a substrate-free film of 6 cation layers cut parallel to (0001) from a wurtzite-type GaN crystal (P63mc) (2×2 in-plane supercell, A = 35 Å², 2 OH⁻ added to the positive termination and an equal number of H⁺ to the negative one) was studied in r²SCAN+rVV10 (remark: not checked against measurements), where its mean bond length in cation layer 1 (counted from the polarization's positive face) equals 1.983 Å, its mean bond length in cation layer 2 (counted from the polarization's positive face) equals 1.935 Å, its mean bond length in cation layer 3 (counted from the polarization's positive face) equals 1.940 Å, its mean bond length in cation layer 4 (counted from the polarization's positive face) equals 1.940 Å, its mean bond length in cation layer 5 (counted from the polarization's positive face) equals 1.939 Å and its mean bond length in cation layer 6 (counted from the polarization's positive face) equals 1.923 Å. Within r2SCAN, w-ZnS:Mg with Mg at 41.7% of cation sites (fully relaxed, single Zn28Mg20S48 SQS) (remark: not checked against measurements) is found to have a static permittivity perpendicular to c (at fixed strain) of 7.44, a static permittivity along c (at fixed strain) of 7.90, an optical permittivity perpendicular to c of 4.62 and an optical permittivity along c of 4.70. Within r2SCAN, the nearest metal to an H on metal at an O vacancy holding one H (charge -1; with two electrons trapped on metals) in a-InGaZnO4 model prepared by cooling at 270 K/ps (remark: such values missed their lab check; a learned potential made the glass; most sites may ionize in a larger cell; some sites aren't minima in HSE06; some sites include a lasting rearrangement of the glass; most sites are probably less stable than at charge +1) is found to have a size of the quadrupole coupling C_Q of ⁷¹Ga (mean over 14 sites where that is Ga) of 21.7 MHz, a size of the quadrupole coupling C_Q of ⁷¹Ga (lowest of 14 sites where that is Ga) of 7.7 MHz, a size of the quadrupole coupling C_Q of ⁷¹Ga (highest of 14 sites where that is Ga) of 39.0 MHz, a scatter (1σ) of the size of the quadrupole coupling C_Q of ⁷¹Ga (over 14 sites where that is Ga) of 7.6 MHz and a size of the quadrupole coupling C_Q of ⁷¹Ga (mean over the 4 sites where it's bonded to 4 O and 1 H) of 18.2 MHz. a wurtzite Al0.67Sc0.33N(0001) film sandwiched between two Pt(111) electrodes under short-circuit boundary conditions (8 cation planes thick, ordered alloy with zigzag chains of the rarer cation, fcc Pt strained to fit the film, abrupt single-domain model, polarized from bottom to top, with one N vacancy in the outermost layer at the top interface, one per 55 Å², neutral cell, planes counted from the interface that the polarization points away from) was studied in r²SCAN+rVV10 (remark: not checked against measurements), where its density of states at the Fermi level in cation plane 1 equals 0.020 per eV per cation, its density of states at the Fermi level in cation plane 2 equals 0.0031 per eV per cation, its density of states at the Fermi level in cation plane 3 equals 0.00034 per eV per cation, its density of states at the Fermi level in cation plane 4 equals 7.4e-05 per eV per cation, its density of states at the Fermi level in cation plane 5 equals 8.8e-05 per eV per cation and its density of states at the Fermi level in cation plane 6 equals 0.00030 per eV per cation. A loss peak (mostly the O-H stretch of weakly hydrogen-bonded OH bonded to Si; the lower in wavenumber of 2 such) in the infrared difference spectrum (after less before, reacting groups only, field normal to the surface, 20 cm-1 line width) of the step O-SiMe3* + ZrCl4 → O-ZrCl3* + SiMe3Cl (earlier: SiMe3(NMe2) binds at O-H and loses NMe2 as HNMe2) on α-cristobalite SiO2(101) with a single-silanol density of 4.9 nm⁻² (1.6 nm² supercell) was studied in r²SCAN+rVV10 (remark: not checked against measurements; the product may have lower forms), where its infrared intensity lost (per cell, as that of one line of the same height) equals 15 km/mol. The etch step CH3Cl(g) → CH3 (on 1 P) + Cl (on 1 Ga) (CH3Cl breaking its C-Cl bond) on bare GaP(110) (1.25 nm² cell) was studied in r²SCAN+rVV10 (remark: not checked against measurements), where its adsorption energy before reaction (negative if bound) equals -0.59 eV and its reaction energy (from the separated reactants to the product) equals -1.85 eV. Within ωB97X-D3(BJ), the gas-phase oxidative addition of H2S to W(CO)5 to form WH(SH)(CO)5 (remark: the path may end in a higher isomer of the product) is found to have a reaction entropy at 298 K and 1 bar of -139.0 J/(mol K) and a zero-point contribution to the reaction enthalpy of 5.1 kJ/mol. Within LAK on r²SCAN geometries, an O atom (bonded to 3 Ga; 2.85 Å from the defect) at interstitial H (charge -1; as H on metal; nearest metals Ga at 1.5 Å, Ga at 2.6 Å, Ga at 2.6 Å, In at 2.9 Å and Zn at 3.2 Å) in amorphous InGaZnO_x (In/Ga/Zn molar ratio 1/4/1) (remark: such values missed their lab check; a learned potential made the glass; usually not the lowest form at this charge; includes a lasting rearrangement of the glass; the sign means little, as η is near 1) is found to have a quadrupole coupling C_Q of ¹⁷O of 4.55 MHz. Within ωB97M-V/SMD//B3LYP-D4, HBr-induced splitting of GaCl2(H2O)-AsH2 (GaAs model cluster) at its Ga–As bond under aqueous conditions (microsolvated by 3 additional H2O, c(preassociated etchant) = 1 mol/L, entering ligand first adds to the metal center) (remark: this method missed its lab check; includes the metal's uptake of water; the metal may hold too few waters) is found to have a Gibbs energy of the first transition state relative to the separated reactants (Ga-Br forms, Ga-O breaks and H transfer, 25 °C) of 38.5 kJ/mol, a Gibbs energy of the first intermediate relative to the separated reactants (with the bond whole and a new group other than water on the metal, 25 °C) of -6.2 kJ/mol and a Gibbs energy of the second transition state relative to the separated reactants (H transfer, 25 °C) of 38.7 kJ/mol. Within r2SCAN, an O atom (bonded to 2 Ga and 1 Zn at 1.80 to 1.91 Å) in a-Ga-Zn-O (cation ratio Ga:Zn = 2:1) (quenched structure 4, no defects) (remark: such values missed their lab check; a learned potential made the glass) is found to have a quadrupole coupling C_Q of ¹⁷O of 4.66 MHz and a field-gradient asymmetry η of 0.86. Within r²SCAN+rVV10, a C atom (bonded to 2 H and 2 C; one of 2 alike) of intact adsorbed BuPO3H2 on hydroxylated (001) surface of anatase TiO2 with 4.7 terminal OH groups per nm² (at a coverage of 0.78/nm²) (remark: the real surface's full reconstruction is left out) is found to have a shortest bond length C-H of 1.09 Å, a longest bond length C-H of 1.10 Å, a shortest bond length C-C of 1.52 Å, a longest bond length C-C of 1.53 Å and a height above the adsorbate-free surface's top heavy atom of 3.1 Å. Within RPBE on r²SCAN geometries, palladium diffusion via vacancies in MoSi2 (I4/mmm, tetragonal) (Mo-site substitutional–vacancy pair, vacancy also on the Mo site) (remark: not checked against measurements; an upper bound; activation energies built on it missed their lab check) is found to have a migration barrier (within the (001) plane) of 5.79 eV, a upper bound on the migration barrier (in all three dimensions) of 6.68 eV and a top of the highest hop in which the guest moves (above the lowest guest-vacancy pair) of 4.46 eV. Within r²SCAN ΔSCF on r²SCAN+rVV10 geometries, an F atom (in F3S, which has no bond to the surface; bonded to S; F-S 1.58 Å) of reacted SF6 (split into F3S (with no bond to the surface), F (on In), F (on As) and F (on Ga)) on clean In0.5Ga0.5As(110) surface (at a coverage of 0.69/nm²) (remark: not checked against measurements; the alloy is an ordered stand-in; other products may be lower) is found to have an initial-state part of the F 1s shift (relative to F bonded to S in gaseous SF6) of 0.22 eV. V_O containing one H in amorphous In_1Sn_1Zn_1O_x (averaged across sites, EF at the CBM, relative to half the O2 and half the H2 energies) was studied in HSE06 (remark: a learned potential made the glass; not checked against measurements), where its formation energy (charge +1) equals 2.92 eV. Within HSE06 on HSE06+D3(BJ) geometries, a Hf atom (bonded to 5 O at 1.92 to 2.19 Å; 2.5 Å from the defect's centre; 6.7 Å into the amorphous HfO2 from the interface) at an O vacancy (charge +2; 5.2 Å into the amorphous HfO2 from the interface) in a stack of amorphous HfO2 film on a monolayer of WS2 (remark: one small model of the interface; includes a wider rearrangement of the stack) is found to have an intrinsic-atomic-orbital (IAO) charge of Hf (ground state) of 1.57 e. Within BEEF-vdW on rescaled rev-vdW-DF2 geometries, one tantalum atom incorporated on the silicon sublattice of ScSi at 2.1 Å below the scandium-terminated (010) face (lattice constants c < a < b, Ta shifts off the site in the relaxed structure) (remark: the same calculation in rev-vdW-DF2 missed its lab check on pure metals; a host atom moved far off its site; reference state: run without spin, though it may be magnetic) is found to have a segregation energy (from the like site 5.4 Å deep, negative if this site is favored) of -0.61 eV. A suspended (111)-oriented film, 4 nm in thickness, of Co (Fm-3m, cubic) (number of atomic layers: 20, T: 300 K, transport axis: [10-1]) was studied in RPBE on rescaled PBEsol geometries (remark: not checked against measurements; a lower magnetic state may have been missed), where its ballistic conductance per width (Fermi level shifted by -0.2 eV) equals 62.1 G₀/nm, its ballistic conductance per width (Fermi level shifted by -0.1 eV) equals 64.6 G₀/nm, its ballistic conductance per width (Fermi level shifted by +0.1 eV) equals 69.4 G₀/nm and its ballistic conductance per width (Fermi level shifted by +0.2 eV) equals 73.1 G₀/nm. the dissociation of [Sc(HSO4)(H2O)6]²⁺ into [Sc(SO4)(H2O)5]⁺, H2O and H⁺ in water (ligand, in any protonation state: sulfate) was studied in ωB97M-V/SMD//B3LYP-D4 with no outer waters and a literature proton hydration energy (remark: this method missed its lab check; the method's mean absolute error on like measurements is 4.1 log units), where its pKa at 25 °C equals -11.1 and its standard Gibbs energy of reaction at 25 °C equals -63.2 kJ/mol. A neutral Hf vacancy in HfC (Fm-3m) was studied in r2SCAN (remark: not checked against measurements; the vacancy reconstructs), where its formation energy (against bulk Hf) equals 9.13 eV. the reaction Pt(MeCp)(CH3)3* + H* → Pt(CH3)3* + MeCpH* on Pt(111) (MeCpH: 1-methylcyclopentadiene) was studied in RPBE//rev-vdW-DF2 (remark: only an estimate, as no saddle converged), where its activation barrier from the separately adsorbed reactants equals 1.05 eV. Os on Zr's site in monoclinic ZrO2 (P21/c) (charge -1, spin 1/2, about C1 symmetry, nucleus: Zr with 7 O at 2.04 to 2.29 Å, 3.34 Å from the atom with the most spin) was studied in r²SCAN on HSE06 geometries, where its net spin on the atom (in its Voronoi cell) equals 0.001 electrons. Within r²SCAN on r²SCAN+rVV10 geometries, intact adsorbed SiH3(NEt2) on surface-hydroxylated m-HfO2(-111) (2.3 OH_t and 2.3 OH_br per nm²) (at a coverage of 0.76/nm²) is found to have a shift of the vacuum level by the adsorbate (relative to the adsorbate-free surface) of -0.25 eV. Within r2SCAN, an O atom (bonded to 4 In; 1.86 Å from the defect) at an O vacancy (charge +2; the missing O was bonded to 3 In and 1 Ga; nearest metals In at 2.0 Å, In at 2.0 Å, Ga at 2.2 Å, In at 2.6 Å and Ga at 3.7 Å) in a-In-Ga-O (cation ratio In:Ga = 3:1) (remark: not checked against measurements; a learned potential made the glass; without the cell's charged background, about 0.2 eV higher per unit of positive charge; with the core hole its sign may differ) is found to have an initial-state O 1s binding-energy shift (relative to its element's mean in the defect-free film) of 0.46 eV and an initial-state O 1s binding-energy shift (relative to the same atom without the defect) of -0.05 eV. oxygen vacancy near the a-Al2O3/a-SiO2 interface (0.9 Å into the amorphous SiO2 from interface 1, total charge 0, reaction: Si-Si + H2O → Si-OH + H-Si) was studied in HISS (remark: one path at one site in one model; an end point may not be fully relaxed; more than one step, with one saddle converged; the path dips below its end; the products have a lower arrangement; not checked against measurements), where its reverse barrier equals 1.48 eV.